Calculated properties

When Li11Mn12(BO3)12 (P1) is calculated with r2SCAN+U, the modulus of rigidity is 30 GPa and the Young's modulus (Y) is 81 GPa.